## methylated a-SiO2 (SiOCH model) with 2.8 Si-CH3 and 1.4 OH per nm², H2O adsorbed on a full inhibitor layer of acetic acid (bound by AcOH + OH* → C2H3O2* + H2O; 0.7 per nm²), 1.45 nm² supercell
transition-state theory on HSE06-D3(BJ)//r²SCAN+rVV10 results
remark: r2SCAN+rVV10 missed its lab check on layers' densities and losses; one patch of a glass that a learned potential made; the slab may have a lower form
Arrhenius activation energy of molecular desorption (250 °C): 0.39 eV
log10 of the rate constant of molecular desorption in s⁻¹ (150 °C): 10.5
log10 of the rate constant of molecular desorption in s⁻¹ (250 °C): 11.4
log10 of the rate constant of molecular desorption in s⁻¹ (350 °C): 12.0
log10 of the rate constant of molecular desorption in s⁻¹ (450 °C): 12.4

## amorphous Si3N4 with 4.3 NH2 and 4.3 NH per nm², HfI4 adsorbed on a full inhibitor layer of acetic acid (bound by AcOH + NH2* → C2H3O2* + NH3; 4.3 per nm²), 1.16 nm² cell
transition-state theory on HSE06-D3(BJ)//r²SCAN+rVV10 results
remark: not checked against measurements; one patch of a glass that a learned potential made; the slab has a lower form; with estimated vibrations
Arrhenius activation energy of molecular desorption (250 °C): 1.64 eV
log10 of the rate constant of molecular desorption in s⁻¹ (150 °C): -0.3
log10 of the rate constant of molecular desorption in s⁻¹ (250 °C): 3.4
log10 of the rate constant of molecular desorption in s⁻¹ (350 °C): 5.9

## amorphous Al2O3 film surface with an areal OH density of 7.2/nm², MoCl5 adsorbed on a full inhibitor layer of benzotriazole (bound by benzotriazole + OH* → C6H4N3* + H2O; 3.6 per nm²), less one molecule per cell,, 1.11 nm² supercell
transition-state theory on rev-vdW-DF2//r²SCAN+rVV10 results
remark: not checked against measurements; one patch of a glass that a learned potential made; the slab has a lower form; with estimated vibrations
Arrhenius activation energy of molecular desorption (400 °C): 1.29 eV
log10 of the rate constant of molecular desorption in s⁻¹ (250 °C): 6.4
log10 of the rate constant of molecular desorption in s⁻¹ (400 °C): 9.2
log10 of the rate constant of molecular desorption in s⁻¹ (550 °C): 10.9

## clean W(110), tricarbonyl(1,3-cyclohexadiene)ruthenium adsorbed, 1.13 nm² supercell
transition-state theory on rev-vdW-DF2//r²SCAN+rVV10 results
remark: this method missed its lab check on desorption
Arrhenius activation energy of molecular desorption (250 °C): 5.07 eV
log10 of the rate constant of molecular desorption in s⁻¹ (150 °C): -38.7
log10 of the rate constant of molecular desorption in s⁻¹ (250 °C): -27.2
log10 of the rate constant of molecular desorption in s⁻¹ (350 °C): -19.4
log10 of the rate constant of molecular desorption in s⁻¹ (450 °C): -13.7